DFT results

compound; space group; case; functional; relative volume change [%]
SnTaMoS6; P3m1; at 3 GPa; r2SCAN+rVV10; -6.041
Ge1 O5 Pb1 Ti1; C2/c; at 8 GPa; DFT (r2SCAN); -5.647
C6 Ge1 Si7; R3m; at 3 GPa; r2SCAN+rVV10; -5.118
Pt2 S6 V1; P3̄m1; at 4 GPa; rev-vdW-DF2; -7.300